Computed values

With r²SCAN, we obtain for Cd5ZnSe3Te3 (P3m1) a lattice parameter along the a axis of 4.429 Å, a cell parameter along the c axis of 21.82 Å, a density of 5.587 g/cc and an average nearest-neighbor distance ⟨d_NN⟩ of 2.655 Å.
Calculations on ScGaN2 (P2/m) (+1.2% biaxial strain in the (100) plane) with HSE yield a lattice parameter along the a axis of 5.270 Å, a cell length b of 3.128 Å, a cell parameter along the c axis of 7.663 Å, a density of 5.626 g/cc, an average nearest-neighbor distance ⟨d_NN⟩ of 2.143 Å and a shortest bond length from Ga to its first coordination sphere of 2.120 Å.